formula; space group; functional; remark; energy relative to the bcc structure [meV/atom]
hcp K; P63/mmc; GGA-PBE; doubtful: it includes the strain energy of another functional's geometry; -4.97
hcp sodium; -; EAM (force field); -; -3.23
rubidium (Rb); I4/mmm, #139; AM05; -; 0.00